Calculated properties

[WC] Fe3Ni (space group P2/m): DOS within ~0.4 eV of EF = 1.023 states/eV per atom, degree of spin polarisation around EF = -34.75 %, largest atomic spin magnetic moment = 2.536 μB
[r²SCAN] TaCo2Al5 (space group I4/mmm, tetragonal): DOS within ~0.4 eV of EF = 0.248 states/eV per atom
[PET-OMat-S (machine-learned potential)] Ag8Sn (space group I4/mmm, tetragonal): E_form = -0.01 eV atom⁻¹
[PET-OMAD-S (machine-learned potential)] (100) CaMgSb2 surface (space group Pmmn, orthorhombic), thickness t = 6.5 Å: surface formation energy = 0.82 J/m2